Simulation summary

BEEF-vdW on rescaled rev-vdW-DF2 geometries gives O in place of one Si atom in the top plane of the Si/Ti-terminated Ti5Si3(0001) surface (remark: the same calculation in rev-vdW-DF2 missed its lab check on pure metals; metastable, as the impurity lies lower away from the site) an E_f(O_Si) referenced to H₂O(g) − H₂(g) and solid Si of -1.14 eV and a segregation energy relative to the equivalent site 5.1 Å below the surface (negative if this site is favored) of -2.61 eV.
r2SCAN+rVV10 gives WZ AlN(0001) between (0001)-oriented ruthenium plates with no voltage across them (12 cation planes thick, hcp Ru strained to fit the film, abrupt single-domain model, at the interface that the polarization points away from) (remark: not checked against measurements) an areal number density of film N to electrode Ru contacts of 12.0 per nm², a closest N(film)···Ru(electrode) contact of 2.18 Å, an average contact length d_avg from nitrogen in the film to ruthenium in the electrode of 2.21 Å, an areal number density of film Al to electrode Ru contacts of 16.0 per nm², a closest Al(film)···Ru(electrode) contact of 2.79 Å and an average contact length d_avg from aluminum in the film to ruthenium in the electrode of 2.91 Å.
ωB97M-V//ωB97X-D3(BJ) gives the dissociative attachment process e + RhH₂F → F⁻ + RhH₂ in the gas phase (remark: not checked against measurements; a species has a lower, rearranged form) an Eth (thermochemical, 0 K) of 0.30 eV.
DFT (r2SCAN) predicts that interstitial H near the interface of amorphous ZrO2 on amorphous SiO2 (4.6 Å into the amorphous ZrO2 from interface 1, bonded to 1 O at charge +1, bonded to 3 Zr at charge -1) (remark: one site in one model; the H stays a proton, with its electrons on the stack's own atoms; its depth differs with its charge; the same calculation in HSE06 missed its lab check) has an effective U for charge state 0 of -4.08 eV.
PBE0-D3(BJ)/SMD//B3LYP-D4 predicts that the reaction of the OH⁻ anion with In(OH)₂(H₂O)–NHIn(OH)₂(H₂O) (model compound for InN) that cleaves the In–N linkage in water (3 more waters included explicitly, 1 mol dm⁻³ etchant, proceeds by hydrolysis) (remark: this method missed its lab check; the change with temperature is unreliable; the metal has fewer neighbors than in many solids, so may react far more easily than its film; the metal may hold too few waters; ωB97M-V's barriers on metals are below measured ones; forms with a further bridge, which can be much lower, were left out) has a per-bond log10 TST rate (rate in s⁻¹) for 1 M etchant at T = 80 °C of 5.4.
DFT (r2SCAN) gives an O atom (bonded to 1 In and 2 Ga; 3.20 Å from the defect) at an O vacancy holding one H (charge -1; as H on metal; the missing O was bonded to 2 In and 1 Ga; nearest metals Ga at 2.1 Å, Ga at 2.3 Å, In at 2.6 Å, In at 2.8 Å and In at 3.5 Å) in InGaZnO₄ in the amorphous phase (remark: not checked against measurements; a learned potential made the glass; it may ionize in a larger cell; metals trap two of the electrons, and in HSE06 such forms are almost never as stable as charge +1; without the cell's charged background, about 0.2 eV higher per unit of positive charge; with the core hole its sign may differ) an O 1s binding energy shift in the initial-state approximation, relative to the O mean in the pristine film of 0.11 eV and an O 1s binding energy shift without final-state effects, relative to the same atom in the absence of the defect of -0.14 eV.
binary-encounter-Bethe (BEB) theory on Hartree-Fock orbitals with an ωB97M-V threshold gives gaseous NbCl (name: niobium monochloride) (remark: not checked against measurements; Hartree-Fock's electronic state may differ from DFT's) a total ionisation cross section σ_ion for 8 eV electrons of 0.155 Å², a total ionisation cross section σ_ion for 10 eV electrons of 0.688 Å², a total ionisation cross section σ_ion for 12 eV electrons of 1.44 Å², a total ionisation cross section σ_ion for 15 eV electrons of 3.09 Å², a total ionisation cross section σ_ion for 20 eV electrons of 5.31 Å² and a total ionisation cross section σ_ion for 30 eV electrons of 7.65 Å².
r2SCAN on HSE06 geometries predicts that B on Si's site next to P on Si's site in β-Si3N4 in P63/m (charge -1, spin 1/2, about C1 symmetry, nucleus: N with 1 P at 1.72 Å and 2 Si at 1.74 to 1.75 Å, 1.72 Å from the atom with the most spin) (remark: this charge is never the stable one) has a CQ(¹⁴N) of -3.18 MHz and a site spin magnetisation (Voronoi-cell integration) of 0.073 electrons.